DFT results

Task: estimate the r²SCAN+rVV10//rev-vdW-DF2 result for an adlayer of Cp on Mo(111) (slab cell with a surface area of 1.2 nm²) (remark: not checked against measurements; a forced packing, past saturation).
Answer: mean energy of formation per adsorbate from CH4(g) and H2(g) at 5.0 per nm² 5.48 eV and mean energy of formation per adsorbate from CH4(g) and H2(g) at 5.8 per nm² 9.40 eV

Q: What does optB88-vdW//rev-vdW-DF2 give for an adlayer of Me-amd on Ni-terminated δ-Ni2Si(100) (axes b < a < c) (1.57 nm² cell, Me-amd: N,N'-dimethylacetamidinate) (remark: not checked against measurements; the surface itself rearranges; a forced packing, past saturation)?
A: The average formation energy ΔE_form per adsorbed species at 4.5 adsorbates/nm², with gaseous CH4, NH3 and H2 as references is 3.78 eV and the average formation energy ΔE_form per adsorbed species at 5.1 adsorbates/nm², with gaseous CH4, NH3 and H2 as references is 4.47 eV.